According to r2SCAN+rVV10 shifted to the HSE06 gap, TiLiCsCl6 (space group P312, no. 149) has an ordinary index n_o at 589 nm (E ⊥ c) of 1.86 and a refractive index at 589 nm for light polarized along c of 1.85. According to r2SCAN shifted to the HSE06 gap, Ti4ScBiBa4O15 (space group Cmmm, no. 65) has an index of refraction for a-polarized light (589 nm) of 2.43, a RI at 589 nm (along b) of 2.45 and a refractive index at 589 nm for light polarized along c of 2.44. At the r2SCAN+rVV10 shifted to the HSE06 gap level, NpLiRb2S4 (space group P2/m, no. 10) shows a principal index of refraction at λ = 589 nm with vibration direction 47° from c of 2.34, a refractive index at 589 nm in a direction 31° from the a axis of 3.08 and a RI at 589 nm (along b) of 4.89. According to r2SCAN shifted to the HSE06 gap, Mo2PaO8 (space group Cm, no. 8) has a refractive index n for 589 nm light polarised normal to (001) of 2.19, an index of refraction for a-polarized light (589 nm) of 2.41 and a RI at 589 nm (along b) of 2.59. At the r2SCAN shifted to the HSE06 gap level, K2AgAuH6 (space group I4/mmm) shows an ordinary index n_o at 589 nm (E ⊥ c) of 3.05 and a refractive index at 589 nm for light polarized along c of 2.23. According to r2SCAN shifted to the HSE06 gap, CeAsO4Br (space group C2/m, no. 12) has a refractive index n for 589 nm light polarised normal to (001) of 2.38, a RI at 589 nm (along b) of 2.24 and an index of refraction for a-polarized light (589 nm) of 2.72. At the r2SCAN shifted to the HSE06 gap level, Cu3OF5 (space group P-1, no. 2) shows a RI at 589 nm (vibration direction 47° from b) of 2.16, a refractive index at 589 nm in a direction 25° from the a axis of 2.90 and a principal index of refraction at λ = 589 nm with vibration direction 38° from c of 3.56. According to r2SCAN shifted to the HSE06 gap, PrNHCl (space group P63mc, no. 186) has an ordinary index n_o at 589 nm (E ⊥ c) of 2.11 and a refractive index at 589 nm for light polarized along c of 1.87. According to r2SCAN shifted to the HSE06 gap, LaCuO2 (space group P63/mmc) has an ordinary index n_o at 589 nm (E ⊥ c) of 2.16 and a refractive index at 589 nm for light polarized along c of 2.01. At the r2SCAN+rVV10 shifted to the HSE06 gap level, Cs3GaU3S8 (space group R-3m) shows an ordinary index n_o at 589 nm (E ⊥ c) of 1.73 and a refractive index at 589 nm for light polarized along c of 2.26. At the r2SCAN shifted to the HSE06 gap level, MoPaNa2O6 (space group C2/m, no. 12) shows a refractive index at 589 nm in a direction 58° from the a axis of 2.06, a refractive index at 589 nm in a direction 45° from the a axis of 2.30 and a RI at 589 nm (vibration direction 41° from b) of 2.42. At the r2SCAN+U shifted to the HSE06 gap level, Mn4OF8 (space group Cc, no. 9) shows a refractive index at 589 nm in a direction 27° from the a axis of 1.61, a RI at 589 nm (along b) of 1.76 and a principal index of refraction at λ = 589 nm with vibration direction 31° from c of 1.89.